DFT results

Calculations on the initial uptake of SnCl4 with no inhibitor on Si(100)-(2×1), with one Cl on each dimer atom versus amorphous SiO2 with 4.1 OH per nm² (precursor at 10 Pa) with transition-state theory on optB88-vdW//r²SCAN+rVV10 (no better than guessing on published processes) (remark: r2SCAN+rVV10 missed its lab check on sticking probabilities; first steps on ideal surfaces, not a film's selectivity; one patch of a glass that a learned potential made; the limits are for a further step that takes 1 s or no time; the slab has a lower form; this approach missed its lab check on selectivity; uptake on Cl-terminated Si may be too low; uptake on SiO2 may be too low) yield a lower bound on log10 of the uptake rate on chlorine-terminated silicon relative to SiO2 at 250 °C of -23.1, a lower bound on log10 of the uptake rate on chlorine-terminated silicon relative to SiO2 at 400 °C of -20.6, a lower bound on log10 of the uptake rate on chlorine-terminated silicon relative to SiO2 at 550 °C of -19.0, an upper limit of the log10 uptake rate ratio, Cl-terminated Si vs. SiO2, at 250 °C of -15.3, an upper limit of the log10 uptake rate ratio, Cl-terminated Si vs. SiO2, at 400 °C of -11.6 and an upper limit of the log10 uptake rate ratio, Cl-terminated Si vs. SiO2, at 550 °C of -9.3.